Computed values

| Crystal | System | Method | Bond length d(Mg-C) [Å] |
|---|---|---|---|
| gaseous bis(cyclopentadienyl)magnesium (MgCp2) | Mg atom (bonded to 10 C), isolated molecule | r²SCAN+rVV10 | 2.32 |